Ba2ScAg3Sb4 (P-4m2) | r2SCAN+rVV10 (remark: metallic, and in good metals electrons carry most of the heat) | Pugh's ratio B/G: 2.49 | longitudinal acoustic velocity: 3.51 km s⁻¹ | shear sound velocity: 1.80 km s⁻¹ | average elastic wave velocity vm: 2.01 km s⁻¹ | θ_Debye: 198 K | amorphous limit of the lattice thermal conductivity: 0.43 W m-1 K-1
Sr6YGa(BO3)6 (R-3) | r2SCAN meta-GGA | Pugh's ratio B/G: 1.88 | longitudinal acoustic velocity: 5.95 km s⁻¹ | shear sound velocity: 3.32 km s⁻¹ | average elastic wave velocity vm: 3.70 km s⁻¹ | θ_Debye: 477 K | amorphous limit of the lattice thermal conductivity: 1.3 W m-1 K-1
Er5Sb3 (P6_3/mcm) | r2SCAN+rVV10 (remark: metallic, and in good metals electrons carry most of the heat) | Pugh's ratio B/G: 1.78 | longitudinal acoustic velocity: 3.76 km s⁻¹ | shear sound velocity: 2.13 km s⁻¹ | average elastic wave velocity vm: 2.37 km s⁻¹ | θ_Debye: 238 K | amorphous limit of the lattice thermal conductivity: 0.51 W m-1 K-1
Li4Ga3Si3O12Br (P-43n) | r2SCAN meta-GGA | Pugh's ratio B/G: 1.88 | longitudinal acoustic velocity: 5.66 km s⁻¹ | shear sound velocity: 3.16 km s⁻¹ | average elastic wave velocity vm: 3.51 km s⁻¹ | θ_Debye: 438 K | amorphous limit of the lattice thermal conductivity: 1.2 W m-1 K-1
CaRh6Sn6 (Immm) | r2SCAN meta-GGA (remark: metallic, and in good metals electrons carry most of the heat) | Pugh's ratio B/G: 1.83 | longitudinal acoustic velocity: 5.15 km s⁻¹ | shear sound velocity: 2.90 km s⁻¹ | average elastic wave velocity vm: 3.22 km s⁻¹ | θ_Debye: 364 K | amorphous limit of the lattice thermal conductivity: 0.87 W m-1 K-1
CaYPdAu (Amm2) | r2SCAN meta-GGA (remark: metallic, and in good metals electrons carry most of the heat) | Pugh's ratio B/G: 2.79 | longitudinal acoustic velocity: 3.71 km s⁻¹ | shear sound velocity: 1.83 km s⁻¹ | average elastic wave velocity vm: 2.05 km s⁻¹ | θ_Debye: 213 K | amorphous limit of the lattice thermal conductivity: 0.50 W m-1 K-1
Sc6ZnP2S3 (C2/m) | r2SCAN meta-GGA (remark: metallic, and in good metals electrons carry most of the heat) | Pugh's ratio B/G: 1.78 | longitudinal acoustic velocity: 6.70 km s⁻¹ | shear sound velocity: 3.79 km s⁻¹ | average elastic wave velocity vm: 4.22 km s⁻¹ | θ_Debye: 475 K | amorphous limit of the lattice thermal conductivity: 1.1 W m-1 K-1
AgSeF6 (P312) | r2SCAN meta-GGA (remark: metallic, and in good metals electrons carry most of the heat) | Pugh's ratio B/G: 4.16 | longitudinal acoustic velocity: 3.12 km s⁻¹ | shear sound velocity: 1.33 km s⁻¹ | average elastic wave velocity vm: 1.50 km s⁻¹ | θ_Debye: 183 K | amorphous limit of the lattice thermal conductivity: 0.53 W m-1 K-1
CH4O7P2Pu (P-1) | r2SCAN+rVV10 | Pugh's ratio B/G: 1.84 | longitudinal acoustic velocity: 4.77 km s⁻¹ | shear sound velocity: 2.68 km s⁻¹ | average elastic wave velocity vm: 2.98 km s⁻¹ | θ_Debye: 403 K | amorphous limit of the lattice thermal conductivity: 1.2 W m-1 K-1
HgBeTe2 (P-4m2) | r2SCAN+rVV10 | Pugh's ratio B/G: 2.32 | longitudinal acoustic velocity: 3.43 km s⁻¹ | shear sound velocity: 1.79 km s⁻¹ | average elastic wave velocity vm: 2.01 km s⁻¹ | θ_Debye: 197 K | amorphous limit of the lattice thermal conductivity: 0.42 W m-1 K-1
La2MgIr4Ga3 (P-4m2) | r2SCAN meta-GGA (remark: metallic, and in good metals electrons carry most of the heat) | Pugh's ratio B/G: 3.50 | longitudinal acoustic velocity: 4.05 km s⁻¹ | shear sound velocity: 1.84 km s⁻¹ | average elastic wave velocity vm: 2.08 km s⁻¹ | θ_Debye: 231 K | amorphous limit of the lattice thermal conductivity: 0.60 W m-1 K-1
Ti3CuGa2 (P4/mmm) | r2SCAN meta-GGA (remark: metallic, and in good metals electrons carry most of the heat) | Pugh's ratio B/G: 1.79 | longitudinal acoustic velocity: 5.94 km s⁻¹ | shear sound velocity: 3.36 km s⁻¹ | average elastic wave velocity vm: 3.73 km s⁻¹ | θ_Debye: 450 K | amorphous limit of the lattice thermal conductivity: 1.2 W m-1 K-1